Simulation summary

Task: estimate the rev-vdW-DF2 result for CuCl adsorbed on Al-terminated θ-CuAl2(001) precovered with 19.2 H per nm² (1.46 nm² cell).
Answer: shortest interfacial Cu–Al bond, adsorbate Cu to surface Al 2.47 Å, shortest bond from adsorbate Cu to surface Cu 2.58 Å, shortest interfacial Cl–Al bond, adsorbate Cl to surface Al 2.20 Å and Cu–Cl bond length in the adsorbate 2.56 Å